DFT results

FePd6Bi (space group No. 225), (100) facet | r2SCAN | surface energy: 1.42 J/m²
Ti2PtN (space group No. 63), (150) facet | r2SCAN | surface energy: 1.84 J/m²
Ta2Ni3Ge (space group No. 194), (21-30) facet | r2SCAN | surface energy: 2.51 J/m²
Y3CdN (space group No. 74), (130) facet | r2SCAN | surface energy: 1.41 J/m²
Hf3As (space group No. 15), (101) facet | r2SCAN | surface energy: 1.95 J/m²
BaNdCuTe3 (space group Cmcm), (011) surface | r2SCAN | surface energy: 0.36 J/m²
BaSn3O4 (space group No. 190), (11-20) facet | r2SCAN | surface energy: 0.45 J/m²
Ba7PbBi2O2 (space group No. 139), (001) facet | r2SCAN | surface energy: 0.34 J/m²